Simulation summary

Q: What does vdW-DF3-opt2 give for NbWPtAl3 [R3m]?
A: The energy of mixing from W2PtAl3 and Nb2PtAl3 in the R-3m structure is -30.58 meV/atom.